LiF (Fm-3m, cubic), cleavage on the (111) plane, cleavage between adjacent Li and F planes spaced 1.15 Å apart by r2SCAN meta-GGA (remark: not checked against measurements; may depend on the slab's thickness) → unrelaxed cleavage energy (total for both faces) 10.05 J/m2, rigid W_sep per broken bond 1.44 eV